According to HSE06 hybrid DFT, neutral Ta_W in Ta2WAl [P4/mmm] (32-atom host supercell) has a DOS near EF (about ±0.4 eV) of 0.434 states/eV per atom.